First-principles data

Crystal	Space group	System	Functional	Remark	Result
c-BN	-	Mg-on-B substitution paired with a Mg-on-B substitution, charge -1, spin 1/2, about C2v symmetry, nucleus: N with 2 B at 1.46 Å and 2 Mg at 1.86 Å, with the most spin	DD-PBE0 on HSE06 geometries	the sign means little, as η is near 1	e²Qq/h (¹⁴N) -3.55 MHz
monoclinic Ga2O3	-	N-on-O substitution paired with a S-on-O substitution, charge +1, on the O site with 3 Ga at 1.84 to 1.94 Å, atom: N with 1 S at 1.73 Å and 3 Ga at 1.96 to 2.06 Å, part of the defect	HSE06 ΔSCF on r²SCAN geometries	such values missed their lab check	N 1s core-level binding energy shift relative to substitutional N on the O site in charge state -1 3.44 eV
bare (111)-oriented nickel surface	-	ordered monolayer of the phosphonic acid C11H25O4P (R-PO(OH)2 → RPO3H* + ½ H2, R = 11-hydroxyundecyl), coverage 4.81 molecules nm⁻², 1 per surface cell	BEEF-vdW on rev-vdW-DF2 geometries	not checked against measurements	SAM formation energy per molecule vs the unfunctionalized surface and gas-phase precursor (negative if exothermic) -1.89 eV; bare-substrate work function 5.28 eV
HI(ads) on Ru(0001) precovered with cyclopentadienyl (Cp) groups at 1.9 per nm²	-	supercell area of 1.59 nm²	r²SCAN+rVV10//rev-vdW-DF2	the same calculation in rev-vdW-DF2 missed its lab check on clean surfaces	adsorption energy E_ads (negative = bound) -0.84 eV
wurtzite GaN	No. 186	Al-on-Ga substitution paired with a Mg-on-Ga substitution, charge 0, spin 1/2, about C1 symmetry, nucleus: Mg with 4 N at 2.04 to 2.05 Å, part of the defect, 2.05 Å from the atom with the most spin	r²SCAN on HSE06 geometries	may not be the lowest state of this charge; not fully relaxed; the cell is far too small for this state; the isotropic part lacks core polarization	²⁵Mg isotropic hyperfine coupling constant 1.19 MHz; axial component b of the ²⁵Mg hyperfine tensor (A∥ = A_iso + 2b) -0.15 MHz
amorphous In-Zn mixed oxide with a molar In-to-Zn ratio of 1:3	-	O atom (of a hydroxyl; neighbours Zn at 2.04 Å (which has 4 O), Zn at 2.07 Å (4 O), In at 2.31 Å (6 O); H at 1.005 Å; 1.01 Å from the defect) at interstitial H (charge +1; as a hydroxyl; nearest metals Zn at 2.2 Å, Zn at 2.5 Å, In at 2.7 Å, In at 2.8 Å and Zn at 2.8 Å), spectral broadening 1 eV, measured ZnO peak used as the energy calibration standard	r²SCAN with half a core hole	not checked against measurements; a learned potential made the glass	X-ray absorption cross section at the single peak of the oxygen K edge 1.25 Mb
bare m-ZrO2(001) surface	-	etch step CCl4(g) → CCl3 (near the surface, with no covalent bond to it) + Cl (on 2 Zr), where the CCl3 is held as a cation (CCl4 breaking its C-Cl bond), 1.07 nm² supercell	transition-state theory on rev-vdW-DF2//r²SCAN+rVV10	not checked against measurements; the saddle may be that of another motion; the surface is metastable, as it has a lower form	common logarithm of the reaction frequency per free site in s⁻¹ at 25 °C, gas supplied at 1 Torr -1.9; common logarithm of the reaction frequency per free site in s⁻¹ at 250 °C, gas supplied at 1 Torr -0.4; common logarithm of the reaction frequency per free site in s⁻¹ at 600 °C, gas supplied at 1 Torr 0.6; log10 k_ads→TS (s⁻¹) at 25 °C, adsorbed state as reactant 1.8; log10 k_ads→TS (s⁻¹) at 250 °C, adsorbed state as reactant 6.4; log10 k_ads→TS (s⁻¹) at 600 °C, adsorbed state as reactant 8.8
C interstitial at the Σ5 (210)/[001] symmetric tilt GB in NiSi2 (fluorite structure)	-	areal solute density 1/1.30 nm⁻²	RPBE	not checked against measurements; may depend strongly on the coverage; the cut leaves faces that lie above the crystal's plain ones	change in ideal work of separation per segregant atom, Rice-Wang thermodynamic model, segregant at its most favourable site on either fracture surface (negative if embrittling) 0.12 eV
clean Si(111)-2×2 with adatoms	-	band of the Si-Si stretch of SiH2 bonded to Cl and Si (mixed with the motion of the slab's own bonds; one mode per cell) at the reacting site after the step SiH2Cl2(g) → SiH2Cl* + Cl* (at an adatom and the nearest rest atom (bare Si and bare Si)), 1.5 nm² cell	GGA-PBEsol	not checked against measurements; the product may have lower forms	infrared intensity I⊥ (per cell, field perpendicular to the surface plane) 0.3 km/mol
NbP	No. 109	substrate-free layer, 0.66 nm thick, parallel to the (112) plane, asymmetric slab of 6 atomic layers, ordered Cl adlayer of 3.4 atoms/nm² on the Nb-terminated top surface, T = 300 K, transport along [1-10]	PBEsol on rescaled r²SCAN geometries	not checked against measurements; functionals differ widely on its moments	ballistic conductance per unit width 2.79 G₀/nm; area-specific ballistic conductance G_bal/A 0.332 ×10¹⁵ S/m²; bulk-normalized ballistic conductance per area 4.61; conductivity relative to bulk at the same constant relaxation time 1.52; ballistic conductance normalised by that of the bare film for the same transport direction 0.599
reaction Ni(CH2CHCH2)(Cp)* → Ni(Cp)* + CH2CHCH2* on Al/Ni-terminated NiAl(110) precovered with 22.4 Ni per nm²	-	supercell area of 0.94 nm²	optB88-vdW//rev-vdW-DF2	the same calculation in rev-vdW-DF2 missed its lab check on clean surfaces' barriers; the surface itself rearranges; the layer rearranges into a higher form than its reference, and a lower one may exist; only an estimate, as no saddle converged	transition-state energy referenced to the vapour-phase reactant -3.06 eV
amorphous In-Zn mixed oxide with a molar In-to-Zn ratio of 5:1	-	O atom (bonded to 4 In; 2.48 Å from the defect) at an O vacancy (charge +2; the missing O was bonded to 3 In; nearest metals In at 1.9 Å, In at 2.0 Å, In at 2.2 Å, In at 3.7 Å and In at 3.9 Å)	r²SCAN	not checked against measurements; a learned potential made the glass; without the cell's charged background, about 0.2 eV higher per unit of positive charge; with the core hole its sign may differ	ΔEB(O 1s, initial state) with respect to the pristine-film O average 0.45 eV; initial-state O 1s core-level shift (CLS) from the same atom's binding energy in the pristine structure 0.45 eV